DFT (LDA) predicts that ZnSi3 in P-6m2 has a ΔH$_f$ of 0.4 eV/atom.

DFT (r2SCAN) gives aluminum telluride in I4$_1$md a ΔH$_f$ of -0.5 eV/atom. In the lab, Al2Te3 (phase not stated) shows a formation enthalpy of -78 kcal/mol (298 K, combustion microbomb calorimetry).